compound; symmetry; method; result
Hf2PtAl3; P63/mmc; r²SCAN; "field gradient Vzz (Hf) -5.22 ×10²¹ V/m²; field gradient's asymmetry (Hf) 0.00; quadrupole coupling size (Hf) 425 MHz; highest NQR line (Hf) 91.1 MHz; field gradient Vzz (Pt) 8.92 ×10²¹ V/m²; field gradient's asymmetry (Pt) 0.09"
GaIrNiTa; No. 119; r²SCAN; "field gradient Vzz (Ta) 1.29 ×10²¹ V/m²; quadrupole coupling size (Ta) 99.1 MHz; highest NQR line (Ta) 21.2 MHz"
Pt2MgSi; No. 63; r²SCAN; "field gradient Vzz (Pt) 18.5 ×10²¹ V/m²; field gradient's asymmetry (Pt) 0.50"
Ga2ZnLa5; No. 140; r²SCAN; "field gradient Vzz (Zn) 0.96 ×10²¹ V/m²; quadrupole coupling size (Zn) 2.82 MHz; highest NQR line (Zn) 0.847 MHz; field gradient Vzz (Ga) -1.11 ×10²¹ V/m²; field gradient's asymmetry (Ga) 0.84; quadrupole coupling size (Ga) 4.59 MHz"
HgAgLa; No. 187; r²SCAN; "field gradient Vzz (Hg) 39.1 ×10²¹ V/m²; field gradient's asymmetry (Hg) 0.00; quadrupole coupling size (Hg) 366 MHz; highest NQR line (Hg) 183 MHz"
CrFeIr; P-6m2; r²SCAN; "field gradient Vzz (Ir) -19.1 ×10²¹ V/m²; field gradient's asymmetry (Ir) 0.00; quadrupole coupling size (Ir) 376 MHz; highest NQR line (Ir) 188 MHz"
AlIrLa; No. 62; r²SCAN; "field gradient Vzz (Ir) 29.7 ×10²¹ V/m²; field gradient's asymmetry (Ir) 0.51"
PtMn2Ge; No. 123; r²SCAN; "field gradient Vzz (Pt) -12.0 ×10²¹ V/m²; field gradient's asymmetry (Pt) 0.27"
Au2NiLa8; No. 12; r²SCAN; "field gradient Vzz (Au) 20.3 ×10²¹ V/m²; field gradient's asymmetry (Au) 0.36"
Ba3AuIn3; C2/m; r²SCAN; "field gradient Vzz (Au) -25.5 ×10²¹ V/m²; field gradient's asymmetry (Au) 0.46; quadrupole coupling size (Au) 338 MHz; highest NQR line (Au) 175 MHz"
Pt2PdCa8; No. 8; r²SCAN; "field gradient Vzz (Pt) -15.8 ×10²¹ V/m²; field gradient's asymmetry (Pt) 0.23"
PtRh4La2B4; No. 69; r²SCAN; "field gradient Vzz (Pt) 17.3 ×10²¹ V/m²; field gradient's asymmetry (Pt) 0.62"
CuPt2Ge; No. 123; r²SCAN; "field gradient Vzz (Pt) -19.1 ×10²¹ V/m²; field gradient's asymmetry (Pt) 0.50"
Pt2NbTi; No. 65; r²SCAN; "field gradient Vzz (Pt) -10.5 ×10²¹ V/m²; field gradient's asymmetry (Pt) 0.05"
Pt3Y2Ge; No. 166; r²SCAN; "field gradient Vzz (Pt) 13.7 ×10²¹ V/m²; field gradient's asymmetry (Pt) 0.71"
ZnPtNiCa2; No. 44; r²SCAN; "field gradient Vzz (Pt) -32.9 ×10²¹ V/m²; field gradient's asymmetry (Pt) 0.68"
C6H10AuCl; No. 76; r²SCAN+rVV10; "field gradient Vzz (Au) -46.8 ×10²¹ V/m²; field gradient's asymmetry (Au) 0.79; quadrupole coupling size (Au) 620 MHz; highest NQR line (Au) 340 MHz"
Zn2Ir3Hf; No. 65; r²SCAN; "field gradient Vzz (Hf) -2.29 ×10²¹ V/m²; quadrupole coupling size (Hf) 186 MHz; highest NQR line (Hf) 36.6 MHz"
Ca2IrInN; P4/mmm; r²SCAN; "field gradient Vzz (Ir) -38.9 ×10²¹ V/m²; field gradient's asymmetry (Ir) 0.00"
Ir2VTa5; No. 115; r²SCAN; "field gradient Vzz (Ir) 5.09 ×10²¹ V/m²; field gradient's asymmetry (Ir) 0.11"
AuSmAs2; No. 64; r²SCAN; "field gradient Vzz (Au) 4.73 ×10²¹ V/m²; field gradient's asymmetry (Au) 0.28; quadrupole coupling size (Au) 62.5 MHz; highest NQR line (Au) 31.7 MHz"
IrCoZr4; No. 97; r²SCAN; "field gradient Vzz (Ir) -17.3 ×10²¹ V/m²; field gradient's asymmetry (Ir) 0.02; quadrupole coupling size (Ir) 341 MHz; highest NQR line (Ir) 171 MHz"
AuRh2Ge4; No. 166; r²SCAN; "field gradient Vzz (Au) -25.3 ×10²¹ V/m²; field gradient's asymmetry (Au) 0.00; quadrupole coupling size (Au) 335 MHz; highest NQR line (Au) 167 MHz"
RhPt2Te6; No. 12; r²SCAN+rVV10; "field gradient Vzz (Pt) 8.19 ×10²¹ V/m²; field gradient's asymmetry (Pt) 0.05"